HgZnBa4O6 (Cc, #9) by DFT-HSE06 → energy of mixing from Ba2ZnO3 and Ba2HgO3 in the C2/c structure 9.468 meV/atom
HgZn3Ba8O12 (P1, #1) by DFT-HSE06 → energy of mixing from Ba2ZnO3 and Ba2HgO3 in the C2/c structure 5.866 meV/atom